First-principles data

According to PBEsol on rescaled r²SCAN geometries, C at a vacancy trap on the Ni sublattice of orthorhombic nickel silicide Ni2Si (space group Pnma, no. 62) (lowest-energy Ni site, C coordinated by 3 Ni and 3 Si) (remark: not checked against measurements) has a binding energy of interstitial C to the vacancy (positive if they attract, without zero-point energy) of 0.44 eV and a binding energy of interstitial C to the vacancy (positive if they attract, with zero-point energy from r2SCAN) of 0.46 eV.